First-principles data

- SrAuAs (space group #187), +1.2% (0001) biaxial strain: LDA DOS near E$_{F}$ (about ±0.2 eV) 0.229 states/eV per atom, Fermi-surface average of v$_{F}$ 3.839 10⁵ m/s, E$_{strained}$ − E$_{unstrained}$ 4.230 meV/atom, average in-plane stress (tensile positive) 2.435 GPa
- La$_{2}$Au$_{3}$Al$_{4}$Ge (space group #115), ε_[100] = -2%, uniaxial: r2SCAN+SOC DOS near E$_{F}$ (about ±0.2 eV) 0.356 states/eV per atom, E$_{strained}$ − E$_{unstrained}$ 2.962 meV/atom, uniaxial stress σ (positive in tension) -2.299 GPa
- Mn2AgSnS4 (space group I-4): LDA DOS near E$_{F}$ (about ±0.2 eV) 0.590 states/eV per atom, largest atomic spin magnetic moment 4.135 μB
- Fe2PtNi3 (space group P4/mmm), -2.4% biaxial strain in the (001) plane, other dimensions held: r²SCAN DOS near E$_{F}$ (about ±0.2 eV) 0.844 states/eV per atom, spin polarization around the Fermi energy -59.59 %, largest atomic spin magnetic moment 2.868 μB
- HfTiP (space group #189): WC DOS near E$_{F}$ (about ±0.2 eV) 0.901 states/eV per atom
- TiIrO$_{3}$ (space group #166): PBEsol+U DOS near E$_{F}$ (about ±0.2 eV) 0.560 states/eV per atom, spin polarization around the Fermi energy 62.44 %, largest atomic spin magnetic moment 1.261 μB
- Co$_{4}$AgNiAl$_{2}$ (space group #65): GGA-PBEsol DOS near E$_{F}$ (about ±0.2 eV) 1.172 states/eV per atom, spin polarization around the Fermi energy -68.06 %, largest atomic spin magnetic moment 1.116 μB
- Cu$_{5}$AgP (space group #123), [110], [001] shear strain component = +2.25%: r²SCAN DOS near E$_{F}$ (about ±0.2 eV) 0.315 states/eV per atom, E$_{strained}$ − E$_{unstrained}$ 0.672 meV/atom, τ 0.726 GPa
- Cd2YPt (space group Cmcm): HSE DOS near E$_{F}$ (about ±0.2 eV) 0.336 states/eV per atom
- TaW$_{7}$ (space group #12), uniaxial ε_[100] = +1.6%, ε$_{⊥}$ = 0: GGA-PBEsol DOS near E$_{F}$ (about ±0.2 eV) 0.394 states/eV per atom, E$_{strained}$ − E$_{unstrained}$ 5.797 meV/atom, uniaxial stress σ (positive in tension) 7.308 GPa
- Ni2In-type Co$_{2}$Ge: vdW-DF-cx DOS near E$_{F}$ (about ±0.2 eV) 1.065 states/eV per atom
- W$_{6}$SeS$_{3}$ (space group #38): mBEEF DOS near E$_{F}$ (about ±0.2 eV) 0.682 states/eV per atom